Simulation summary

Calculations on Al3W4 in I4/mmm, no. 139 with vdW-DF-cx yield a density of states within about 0.2 eV of the Fermi energy of 0.489 states/eV per atom.
With DFT (PBEsol), we obtain for SnCu2GeTe4 in I-42m, no. 121 a mean atomic volume of 29.8 Å³ per atom.